Calculated properties

[rev-vdW-DF2] Ir(111) (clean surface), ordered monolayer of the alcohol C18H38O (R-OH → RO* + ½ H2, R = octadecyl), 3.93 molecules per nm², 1 per cell (remark: this kind of calculation missed its lab check; such tilts were far too large): θ_tilt of the chains (vs surface normal) = 47 °
[rev-vdW-DF2] rutile TiO2, clean (110) surface, ordered monolayer of the thiol C10H5F17S (R-SH → RS* + H*, R = 1H,1H,2H,2H-perfluorodecyl, H* on a surface anion), 2.61 molecules per nm², 1 per cell (remark: this kind of calculation missed its lab check; sensitive to the slab's thickness; such tilts were far too large): θ_tilt of the chains (vs surface normal) = 49 °
[rev-vdW-DF2] Rh(111) (clean surface), ordered monolayer of the phosphonic acid C6H2F5O3P (R-PO(OH)2 → RPO3H* + ½ H2, R = pentafluorophenyl), 2.68 molecules per nm², 1 per cell (remark: this kind of calculation missed its lab check; such tilts were far too large): θ_tilt of the chains (vs surface normal) = 4 °
[rev-vdW-DF2] bare RuAl(110), ordered monolayer of the phosphonic acid C8H19O3P (R-PO(OH)2 → RPO3* + H2, R = octyl), 3.99 molecules per nm², 1 per cell (remark: this kind of calculation missed its lab check; r2SCAN+rVV10's magnetism here may be an artefact; such tilts were far too large): θ_tilt of the chains (vs surface normal) = 45 °